Simulation summary

Si(100)-(2×1), with one H on each dimer atom, O atom (bonded to H, and to Si of the surface) of intact adsorbed OH, coverage 0.85 per nm² | r2SCAN ΔSCF on r2SCAN+rVV10 geometries (remark: its lab check passed, but had no case like this; a bond of the surface opens) | core-level O 1s binding energy (from the vacuum level of the adsorbate-free surface, calibrated to one measured line) 536.84 eV
gaseous Zn(NMe2)2, name: bis(dimethylamido)zinc | G0W0@ωB97X-D3(BJ)//ωB97X-D3(BJ) (remark: not checked against measurements) | binding energy of occupied level 8 (counted from the highest, with levels of like energy grouped) 15.2 eV | binding energy of occupied level 9 (counted from the highest, with levels of like energy grouped) 15.5 eV | binding energy of occupied level 10 (counted from the highest, with levels of like energy grouped) 16.8 eV | binding energy of occupied level 11 (counted from the highest, with levels of like energy grouped) 16.8 eV | binding energy of occupied level 12 (counted from the highest, with levels of like energy grouped) 16.9 eV | binding energy of occupied level 13 (counted from the highest, with levels of like energy grouped) 19.8 eV
magnesium aluminium oxide spinel, titanium at an interstitial site (Ti$_\text{i}$) | hybrid DFT (HSE06) (remark: a lower state may be missing; less sure for a partly filled d or f shell; the host's gap may be too narrow; this method missed its lab check) | transition level above valence band (+4/+3) 2.34 eV | transition level below conduction band (+4/+3) 4.84 eV | transition level above valence band (+3/+2) 4.19 eV | transition level below conduction band (+3/+2) 2.99 eV | transition level above valence band (+2/+1) 6.22 eV | transition level below conduction band (+2/+1) 0.96 eV
bare Pd(111), surface Pd atom (bonded to H and 9 Pd, and to Cl of the adsorbate; 0.1 Å above the adsorbate-free surface's top heavy atom) beside reacted HCl (split into Cl (on Pd) and H (on Pd)), coverage 0.95 per nm² | r2SCAN+rVV10 (remark: other products may be lower) | bond length Pd-H 1.83 Å | shortest bond length Pd-Pd 2.73 Å | longest bond length Pd-Pd 2.89 Å | bond length Pd-Cl (to the adsorbate) 2.51 Å
hexagonal carborundum (SiC) (P6$_{3}$mc), Cr_Si at the C-core 30° Shockley partial in the basal plane, 4H polytype, Burgers vector 1/3⟨1-100⟩, line along ⟨11-20⟩, glide plane (0001), core structure: glide set, with its core atoms paired along the line, one defect per 12.3 Å of line | HSE06 on r2SCAN geometries (remark: not checked against measurements) | most stable charge state (at the core, Fermi level at mid-gap) -1 e | most stable charge state (in the bulk, Fermi level at mid-gap) 0.00 e | transition level above the bulk valence band (0/-1, at the core) 1.49 eV | transition level above the bulk valence band (+1/0, in the bulk) 0.01 eV | transition level above the bulk valence band (0/-1, in the bulk) 2.36 eV | transition level above the bulk valence band (-1/-2, in the bulk) 3.04 eV
amorphous In-Zn mixed oxide with a molar In-to-Zn ratio of 2:1, O atom (neighbours Zn at 2.05 Å (which has 5 O), In at 2.09 Å (6 O), Zn at 2.10 Å (5 O), In at 2.13 Å (6 O)), quenched structure 1, no defects, broadening of 1 eV, energy axis shifted so the ZnO peak matches experiment | LAK with a full core hole on r2SCAN geometries (remark: such values missed their lab check; a learned potential made the glass) | onset of the O K-edge absorption (where the cross-section reaches 0.25 Mb) 531.62 eV | centroid of the O K-edge absorption (over 528 to 548 eV) 538.31 eV | peak energy of the O K-edge absorption (1st of 3 peaks) 533.4 eV | peak energy of the O K-edge absorption (2nd of 3 peaks) 535.5 eV | peak energy of the O K-edge absorption (3rd of 3 peaks) 539.8 eV
fluorinated anatase TiO$_{2}$(101) slab with F densities of 5.2 nm⁻² (terminal) and 5.2 nm⁻² (bridging), O atom (bonded to H and C, and to Ti of the surface; donating an H bond to F) of intact adsorbed iPrOH, θ = 0.86 nm⁻² | HSE06 ΔSCF on r2SCAN+rVV10 geometries (remark: not checked against measurements) | core-level O 1s binding-energy shift (relative to O bonded to H and C in gaseous iPrOH) 1.06 eV
MFM capacitor of tetragonal (P4mm) PbTiO$_{3}$ (001) with its Ru-terminated RuAl(001) top and bottom electrodes shorted, 16 cation planes thick, ending in TiO2 below and PbO above, CsCl-type RuAl strained to fit the film, abrupt single-domain model, polarized toward the top interface, at the interface that the polarization points toward | r2SCAN+rVV10 (remark: not checked against measurements; the electrode is strained by up to 8.0%) | areal density of contacts from the film's Pb to the electrode's Ru 6.6 per nm² | shortest length of contacts from the film's Pb to the electrode's Ru 2.67 Å | mean length of contacts from the film's Pb to the electrode's Ru 2.67 Å
silanol-terminated SiO$_{2}$ (α-cristobalite, (101) face) with 4.9 single ≡Si–OH sites per nm², Ge atom (in GeH3O3; bonded to 2 H and O, and to O of the surface) of the adsorbed product of the step O-GeH3* + O3 → O-GeH2(OOOH)* (earlier: Ge2H6 binds at O-H and loses GeH3 as GeH4; GeH3 = germyl), θ = 0.61 nm⁻² | r2SCAN on r2SCAN+rVV10 geometries (remark: the product may have lower forms) | Bader charge of Ge (ground state) 1.86 e | Bader charge of Ge (with the core hole, counting its charge) 2.04 e | adsorbate's gain of Bader electrons with the core hole (which overstates the charge transfer) 0.21
NH$_{2}$ on the 0.25 ML fcc-O (2×2) precovered Pt(111) surface, associative (non-dissociative) adsorption at 0.94 nm⁻² | rev-vdW-DF2 | shortest bond from adsorbate N to surface Pt 2.06 Å
Re-substituted ZnO (P63mc, Zn-site dopant fraction 2.78%, dopant concentration 1.2×10²¹ cm⁻³), q = 0 dopants in a periodic supercell, undoped-host r2SCAN lattice parameters, 1 site symmetry, scalar-relativistic | TASK on r2SCAN geometries (remark: not checked against measurements; another form is close in energy, and other methods may prefer it) | calculated mean energy of the minority-spin impurity band in the gap (above the valence band edge) 1.59 eV | calculated bottom of the minority-spin impurity band in the gap (above the valence band edge) 1.30 eV | calculated top of the minority-spin impurity band in the gap (above the valence band edge) 1.68 eV | filling of the minority-spin impurity band in the gap 100 % | share on Re of the minority-spin impurity band in the gap 28 % | share on Re's neighbors of the minority-spin impurity band in the gap 16 %
m-hafnium(IV) oxide, copper at an interstitial site paired with scandium substituting for hafnium (Cu$_\text{i}$–Sc$_\text{Hf}$), total magnetization (μB): 0 for q = +2, 1 for q = +1 | DFT (r2SCAN) (remark: from an extrapolated curve; such barriers missed their lab check, and real ones can be far lower) | classical capture barrier from the configuration-coordinate curves (electron capture at charge +2) 2.20 eV